Computed values

* Ca1 Mg2 S1 Se2 in Imm2: LDA (remark: doubtful: it includes the strain energy of another functional's geometry) mixing energy relative to CaMg₂S₃ and CaMg₂Se₃ in the Immm structure 9.098 meV/atom